Calculated properties

Task: estimate the harmonic transition-state theory on RPBE//rev-vdW-DF2 result for AlI₃* dissociation into AlI₂* and I* on Al-terminated Al₃Ta(110) with 7.2 preadsorbed Br atoms per nm² (in-plane cell area 1.4 nm²) (remark: the surface itself rearranges; the layer rearranges into a lower form than its reference; an adsorbed state may be short-lived; the layer has a lower arrangement that the search missed; counts from the reactant's rearranged layer; may include a further rebuilding of the surface; may be too fast, as any rise to the separated fragments isn't counted).
Answer: log10 of the forward rate constant in s⁻¹ at 200 °C 2.0, log10 of the forward rate constant in s⁻¹ at 300 °C 3.8 and log10 of the forward rate constant in s⁻¹ at 400 °C 5.1

Q: What does ωB97M-V/SMD//B3LYP-D4 give for the first transition state for Si-N bond cleavage in the silicon nitride cluster model Si(OH)₃-NH₂ by HF in water (6 further explicit waters, etchant at 1 mol/L, associative path; at this point: Si-F forms)?
A: The WBI(Si–N_leaving) is 0.53, the IAO charge on the central Si atom is 1.90 e, the IAO atomic charge on the departing N atom is -0.79 e and the Si-F Wiberg bond order (forming bond) is 0.14.

Q: What does PBE0-D3(BJ) on r2SCAN+rVV10 geometries give for the reaction Si-Si + NH3 → Si-NH2 + H-Si of one molecule with one Si-Si bond in amorphous SiO_x network with stoichiometry x = 1.75 (represented by Si₄₀O₇₀) (for a typical Si–Si bond of 2.32 Å, with 3 O and 1 Si neighbors on the attacked atom and 2 O and 2 Si on the leaving atom, whose other bonds make angles of 106°, 106° and 117° with this bond) (remark: barely checked against measurements; the glass is a bond-switching model; probably about 0.2 eV too low, to judge by coupled cluster on molecules; the search may have missed a lower form)?
A: The energy of the transition state with respect to the separated reactants (free molecule and glass) is 2.94 eV.

Q: What does LAK on r2SCAN+rVV10 geometries give for 2H-MoS₂ (P63/mmc) substitutionally doped with iodine to 7.7×10²⁰ cm⁻³ (2.08% of the sulfur sites) (layered bulk, neutral dopants in a periodic supercell, undoped r2SCAN+rVV10 lattice parameters, without SOC) (remark: not checked against measurements; its carriers are neither clearly free nor bound)?
A: The total magnetic moment per dopant is 0.92 μ_B, the spin magnetic moment at the I site is 0.04 μ_B and the spin magnetic moment on the atoms coordinating I is 0.76 μ_B.

Task: estimate the PBEsol ΔSCF on r2SCAN+rVV10 geometries result for a surface O atom (bonded to 2 Hf; 0.7 Å below the adsorbate-free surface's top heavy atom) beside the adsorbed product of the step O-H* + (O)2Hf(NEtMe)2* → (O)3Hf(NEtMe)* + HNEtMe (earlier: Hf(NEtMe)4 binds at O-H and loses NEtMe as HNEtMe, then the grafted group loses NEtMe as HNEtMe to another O-H) on hydroxylated monoclinic HfO2(001), with 7.6 bridging OH per nm² (coverage 0.95 per nm²) (remark: its lab check passed, but had no case like this; the product may have lower forms).
Answer: binding energy Eb of the oxygen 1s level with respect to the vacuum level of the surface without adsorbates (calibrated to one measured line) 534.74 eV and O 1s binding energy shift relative to the substrate peak -0.67 eV

Task: estimate the HSE06 on r2SCAN geometries result for an O atom (of a hydroxyl; neighbours Zn at 2.00 Å (which has 4 O), Zn at 2.05 Å (4 O), Zn at 2.34 Å (5 O); H at 0.981 Å; 0.98 Å from the defect) at interstitial H (charge +1; as a hydroxyl; nearest metals Zn at 2.3 Å, Zn at 2.4 Å, Ga at 2.6 Å, Zn at 2.7 Å and Zn at 3.1 Å) in gallium zinc oxide (amorphous, 1 Ga per 2 Zn) (remark: such values missed their lab check; a learned potential made the glass; includes a lasting rearrangement of the glass).
Answer: ¹⁷O C_Q -4.85 MHz and quadrupolar asymmetry parameter ηQ 0.10

Task: estimate the PBEsol result for the band of the bend of GaH bonded to three N (mixed with the antisymmetric Ga-N stretch of NH bonded to three Ga; skeletal bend at NH bonded to three Ga; one mode per cell) at the reacting site before the step H* + H* → H2(g) (at two bonded surface atoms (Ga-H and N-H)) on otherwise clean GaN(10-10) (in-plane cell area of 1.3 nm²) (remark: not checked against measurements).
Answer: IR intensity per cell with the field normal to the surface 5.2 km/mol

Task: estimate the optB86b-vdW on r2SCAN geometries result for Sc migration by the vacancy mechanism in Ru2Al3 (I4/mmm) (on Ru's site, paired with a vacancy of Ru) (remark: not checked against measurements; a structure wasn't relaxed in its final electronic state).
Answer: solute–vacancy binding energy (positive = attractive) 0.33 eV

Task: estimate the r2SCAN+rVV10 result for a single Fe adatom on Ta(100) (remark: functionals disagree on its spin).
Answer: adatom–Ta bond length (shortest) at the most stable site 2.55 Å, adatom z coordinate at its ground-state site, with the clean surface's topmost atom at z = 0 1.41 Å, atoms-in-molecules (AIM) charge at the lowest-energy site -0.70 e and absolute value of the Hirshfeld-projected spin moment on the adatom, most stable site 2.37 μ_B

Q: What does HSE06 on r2SCAN geometries give for a Ga atom (bonded to 5 O; 3.56 Å from the defect) at an O vacancy (charge +2; the missing O was bonded to 3 Ga; nearest metals Ga at 2.1 Å, Ga at 2.5 Å, Ga at 2.8 Å, Ga at 3.1 Å and Ga at 3.2 Å) in indium gallium oxide (amorphous, 1 In per 5 Ga) (remark: such values missed their lab check; a learned potential made the glass)?
A: The ⁷¹Ga quadrupolar coupling constant C_Q is -24.2 MHz.

Q: What does HSE06 ΔSCF on r2SCAN+rVV10 geometries give for an N atom (in H3N2; bonded to 2 H and N, and to Ge of the surface) of the adsorbed product of the step N2H4 → NHNH2* + H* (N2H4 dissociates at a bond to H) on bare Ge(100) p(2×2) surface with tilted dimers (coverage = 0.78/nm2) (remark: not checked against measurements; the product may have lower forms)?
A: The N 1s binding energy minus that of N bonded to 2 H and N in gaseous N₂H₄ is 0.07 eV.

Q: What does HSE06 on r2SCAN geometries give for a Ga atom (bonded to 5 O; 3.83 Å from the defect) at interstitial H (charge +1; as a hydroxyl; nearest metals Ga at 2.3 Å, Ga at 2.5 Å, Zn at 2.6 Å, Ga at 2.6 Å and Zn at 3.1 Å) in gallium zinc oxide (amorphous, 5 Ga per 1 Zn) (remark: such values missed their lab check; a learned potential made the glass)?
A: The ⁷¹Ga quadrupolar coupling constant C_Q is -11.7 MHz.